First-principles data

Q: What does r2SCAN+rVV10 give for a (010)-oriented surface of BaCuS3 in P2_1, No. 4 (top layer S, then S and BaCuS and, on the other side, top layer BaCuS, then S)?
A: The mean specific surface energy is 0.62 J m-2 and the half the trace of the mean surface stress tensor (tensile positive) is 0.2 N/m.

Q: What does r2SCAN+U give for a (110)-oriented surface of V2O3 in Iba2, No. 45 (top layer O, then VO and, on the other side, top layer V, then 3 O)?
A: The mean specific surface energy is 1.44 J m-2 and the half the trace of the mean surface stress tensor (tensile positive) is 1.3 N/m.

Q: What does r2SCAN+rVV10 give for the (021) surface of AuTaTe5 in Cmcm (ending in Te over Te, Au and Te and, on the other side, ending in Te over Te, Ta and Te)?
A: The mean specific surface energy is 0.33 J m-2 and the half the trace of the mean surface stress tensor (tensile positive) is 0.2 N/m.

Task: estimate the r²SCAN result for a (010)-oriented surface of Sc4S3 in Cmmm, No. 65 (top layer Sc2S2, then Sc2S and, on the other side, top layer Sc2S, then Sc2S2).
Answer: mean specific surface energy 0.78 J m-2 and half the trace of the mean surface stress tensor (tensile positive) 1.6 N/m